compound & space group & method & total magnetic moment per atom [μ_B/atom] \\
\hline
MnZnO$_{2}$ & I4$_{1}$/amd & PBEsol & 1.24 \\